According to GW (G0W0 from HSE06), CdZnSn2Sb4 (No. 82) has a calculated lowest direct bandgap of 0.35 eV, a QP weight at the VBM of 0.75 and a QP renormalization factor Z_CBM of 0.76.

According to r2SCAN, Sc5Ni2Al4 (No. 55) has an ε_1 at 633 nm of -0.02 and an ε_2 at 633 nm of 19.

According to r2SCAN+rVV10 shifted to the HSE06 gap, KLaTe4 (No. 125) has a RI (long-wavelength limit) of 2.93, an ε_∞ of 8.56, an index of refraction n for 589 nm light of 4.07, a long-wavelength Δn of 0.787, a double refraction for 589 nm light of 1.790 and a direct optical absorption onset E_onset at 1 μm⁻¹ of 1.93 eV.

At the r2SCAN+rVV10 level, C17H13NOS2 (No. 2) shows an E_form of -0.03 eV atom⁻¹.

According to r2SCAN, Fr2TlF4 (No. 139) has an imaginary dielectric function ε_2 (interband only) at 0.5 eV of 0.00, an imaginary dielectric function ε_2 (interband only) at 0.75 eV of 0.00, an imaginary dielectric function ε_2 (interband only) at 1 eV of 0.00, an imaginary dielectric function ε_2 (interband only) at 1.25 eV of 0.00, an imaginary dielectric function ε_2 (interband only) at 1.5 eV of 0.00 and an imaginary dielectric function ε_2 (interband only) at 2 eV of 0.00.

At the r2SCAN level, MgRhAl5 (No. 123) shows a Fermi-level DOS projected onto Rh 4d orbitals (per eV per Rh atom) of 0.29 and a Fermi-level DOS projected onto Al 3p orbitals (per eV per Al atom) of 0.24.

According to r2SCAN, Ba2Pd6AlAs (No. 166) has a volume-normalised absorption cross-section of a small spherical particle in water over 400–700 nm of 19 μm²/μm³ and a volume-normalised absorption cross-section of a small spherical particle in water over 700–1350 nm of 4.9 μm²/μm³.

According to HSE06, CsKPaF6 (No. 163) has a calculated band-gap energy of 2.99 eV.

At the r2SCAN level, LaYSeS (No. 160) shows a width of the energy range where the principal components of Re ε differ in sign of 0.27 eV and an absorptive part ε_2 of the interband dielectric function averaged from 800 to 2500 nm of 28.

At the r2SCAN level, Zr4GaGe7 (No. 119) shows a volume per atom of 18.1 A^3/atom.

According to r2SCAN, Ce2PuN4 (No. 55) has an avg. Bader vol. (Ce) of 17.0 Å3, an avg. Bader vol. (Pu) of 16.3 Å3 and an avg. Bader vol. (N) of 14.0 Å3.

At the r2SCAN level, LiTlTcF6 (P-31c) shows a volume per atom of 16.4 A^3/atom.